Computed values

We ran DD-PBE0 on HSE06 geometries on the oxygen vacancy adjacent to a substitutional zirconium impurity at the silicon site in alpha-quartz SiO2 (No. 154) (charge +1, spin 1/2, about C1 symmetry, nucleus: O with 1 Si at 1.63 Å and 1 Zr at 1.89 Å, 4.57 Å from the atom with the most spin) (remark: this charge is never the stable one) and found that its isotropic ¹⁷O hyperfine constant A_iso is -1.22 MHz, its ¹⁷O axial hyperfine parameter b with A∥ = a + 2b is -1.91 MHz, its ¹⁷O CQ is -2.85 MHz and its Voronoi atomic spin population ρ is 0.010 electrons.

When a substitutional copper impurity at the hafnium site in baddeleyite-type HfO2 (charge -1, spin 1, about C1 symmetry, nucleus: O with 1 Cu at 2.12 Å and 3 Hf at 2.13 to 2.23 Å, 2.12 Å from the atom with the most spin) is calculated with HSE06 hybrid DFT (remark: the ground state is unsure), the isotropic ¹⁷O hyperfine constant A_iso is -21.9 MHz, the ¹⁷O axial hyperfine parameter b with A∥ = a + 2b is -8.52 MHz, the ¹⁷O CQ is -2.70 MHz, the electric field gradient asymmetry parameter is 0.18, the Voronoi atomic spin population ρ is 0.095 electrons and the net s-electron spin within the atom's projector augmented-wave sphere is 0.006 electrons.

When the aluminum vacancy adjacent to a substitutional silicon impurity at the aluminum site in α-Al2O3 (charge +1, spin 3/2, about C3 symmetry, nucleus: O with 3 Al at 1.87 to 1.94 Å, with the most spin, mean of 3 alike) is calculated with DD-PBE0 on HSE06 geometries (remark: the ground state is unsure), the isotropic ¹⁷O hyperfine constant A_iso is -17.9 MHz, the ¹⁷O axial hyperfine parameter b with A∥ = a + 2b is -42.2 MHz, the ¹⁷O CQ is -13.8 MHz and the Voronoi atomic spin population ρ is 0.818 electrons.